First-principles data

At the optB88-vdW level, a neutral Ir-on-Al antisite (11-fold site) in HfIrAl5 in P4/mmm (56-atom cell) shows a D(E) averaged from about 0.4 eV below to about 0.4 eV above EF of 0.320 states/eV per atom. At the rVV10 level, an atomically thin sheet of cobalt(III) chloride (CoCl3) in P-31m, No. 162 (1 ML) shows a cleavage energy of 0.27 J/m2.